Computed values

Formula	Case	Theory	Remark	Kinetic energy of the atoms that stay (at the run's end, after 363 fs) [eV]	Gain in potential energy (at the run's end, after 363 fs) [eV]	Energy carried off by the damping that stands for the surrounding solid (at the run's end, after 363 fs) [eV]
bare Si(100) p(2x2) slab with tilted dimers	one impact of a neutral 50 eV Ar atom, incident at 55° from the normal, on a line that passes 1.52 Å from Si 0.7 Å below the top and 1.34 Å from Si 1.4 Å below the top, slab at 0 K	r2SCAN molecular dynamics	one trajectory, not a mean	6.01	14.43	9.28